Calculated properties

[harmonic transition-state theory on RPBE//rev-vdW-DF2] the reaction cyclo[C(C)CHCHC(CC)CHCH]* → CHCHC(CC)CHCHCC* on Ru(0001): log10 k_f(200 °C) in s⁻¹ = 0.8, log10 k_f(300 °C) in s⁻¹ = 3.1, log10 k_f(400 °C) in s⁻¹ = 4.7, lg(k_rev/s⁻¹) at 300 °C = 7.1
[harmonic transition-state theory on RPBE//rev-vdW-DF2] reaction Mo(N(CH3)2)4* → Mo(N(CH3)2)3* + N(CH3)2* on Mo(110) precovered with 24.0 B per nm², A = 1.75 nm² (remark: the saddle has no imaginary mode on a rigid slab; the surface itself rearranges; the search may have missed a lower arrangement of the layer; may be too fast, as any rise to the separated fragments isn't counted): log10 k_f(200 °C) in s⁻¹ = 13.0, log10 k_f(300 °C) in s⁻¹ = 13.1, log10 k_f(400 °C) in s⁻¹ = 13.1, log10 of the reactive sticking coefficient at 300 °C = -5.0